DFT results

formula	case	method	remark	d_Ru-H [Å]	shortest Ru-Ru bond distance [Å]	largest bonded Ru–Ru distance [Å]
bare (0001)-oriented ruthenium surface	surface Ru atom (bonded to H and 9 Ru; level with the adsorbate-free surface's top heavy atom; one of 2 alike) beside the adsorbed product of the step Ru(EtCp)2 → C14H17Ru* + H* (Ru(EtCp)2 dissociates at a C-H bond of an ethyl's CH3), adsorbed at an areal density of 0.99/nm²	r²SCAN+rVV10	the product may have lower forms	1.87	2.56	2.81